Calculations on a Ga atom (with a share of the trapped electrons; neighbours O at 1.86, 1.91 and 1.93 Å; nearest metal Ga at 2.54 Å; 3.04 Å from the defect) at interstitial H (charge -1; as a hydroxyl; nearest metals Ga at 2.3 Å, Ga at 2.3 Å, Zn at 3.0 Å, Ga at 3.0 Å and Ga at 3.1 Å) in amorphous Ga-Zn oxide (Ga:Zn = 5:1) with r2SCAN (remark: not checked against measurements; a learned potential made the glass; the structure isn't a minimum in HSE06; metals trap two of the electrons; without the cell's charged background, about 0.2 eV higher per unit of positive charge; with the core hole its sign may differ) yield an initial-state Ga 1s binding-energy shift (relative to its element's mean in the defect-free film) of -0.10 eV and an initial-state Ga 1s binding-energy shift (relative to the same atom without the defect) of 0.22 eV.